Calculated properties

crystal & symmetry & functional & remark & zone-center transverse-optic mode frequency ω$_{TO}$ [cm^-1] & experiment \\
\hline
fluorite EuF$_2$ & - & rVV10 & - & 180 & zone-centre TO phonon 203 cm⁻¹ (fluorite, 80 K) \\
orthorhombic Sb$_2$Se$_3$ & Pnma, orthorhombic & revPBE+D3 & the highest polar mode's & 215 & - \\
rock-salt RbI & Fm-3m & optB88-vdW & - & 81.1 & zone-centre TO phonon 75.01 cm⁻¹ (rock salt) \\
t-Na$_3$PS$_4$ & - & r²SCAN0 & the highest polar mode's & 586 & - \\
B1 PbS & - & DFT (PBEsol) & - & 72.3 & zone-centre TO phonon 65 cm⁻¹ (cubic) \\
rock-salt MgS & Fm$\bar{3}$m, cubic & optB86b-vdW & - & 237 & zone-centre TO phonon 251 cm⁻¹ (NaCl type) \\
zircon-type ScPO$_4$ & I4$_1$/amd, tetragonal & PBE0 & the highest polar mode's & 1091 & - \\
rock-salt LaS & - & vdW-DF3-opt2 & - & 266 & - \\
gamma-CuBr & F-43m & HSEsol & - & 143 & zone-centre TO phonon 128 cm⁻¹ (zincblende, k = 0) \\
rutile MgF2 & P42/mnm & DFT (PBEsol) & the highest polar mode's & 443 & - \\
chalcopyrite-type ZnGeP$_2$ & - & BLYP & the highest polar mode's & 347 & - \\
1T-ZrSe$_2$ & P$\bar{3}$m1, trigonal & DFT (PBE) & the highest polar mode's & 241 & - \\
ilmenite NiTiO$_3$ & R$\bar{3}$, rhombohedral & r²SCAN+D3 & the highest polar mode's & 680 & - \\
CsCl-type CsBr & Pm$\bar{3}$m, cubic & vdW-DF3-opt2 & - & 76.9 & zone-centre TO phonon 74.5 cm⁻¹ (CsCl type, infrared absorption) \\
cubic BaF2 & Fm-3m & BEEF-vdW & - & 159 & zone-centre TO phonon 189 cm⁻¹ (fluorite, 298 K) \\
monoclinic Ga$_2$S$_3$ & - & HSE06+D3 & the highest polar mode's & 417 & Ga2S3 (γ, F-43m): zone-centre TO phonon 9.45 THz (298 K, infrared reflectivity) \\
rock-salt YbTe & - & PET-OMat, harmonic, on a structure that the potential relaxed and DFT didn't & - & 146 & zone-centre TO phonon 98 cm⁻¹ (IR) \\
2H-SnS$_2$ & - & BLYP & it relaxed far from the starting structure; the highest polar mode's & 317 & - \\
B1 NaI & - & revTPSS & - & 114 & zone-centre TO phonon 117 cm⁻¹ (infrared reflectivity oscillator fit) \\
rock-salt SrSe & Fm$\bar{3}$m, cubic & BLYP & - & 117 & zone-centre TO phonon 141 cm⁻¹ \\
spinel ZnGa$_2$O$_4$ & Fd$\bar{3}$m, cubic & BLYP & the highest polar mode's & 496 & - \\
Mg$_3$Al$_2$Si$_3$O$_{12}$ & Ia$\bar{3}$d, cubic & PBE+D3 & the highest polar mode's & 949 & - \\
rock-salt EuTe & Fm-3m & BEEF-vdW & - & 97.9 & zone-centre TO phonon 102.3 cm⁻¹ (IR measurements) \\
Li$_3$NiCoMnO$_6$ & C2, monoclinic & PBE+U & the highest polar mode's & 562 & - \\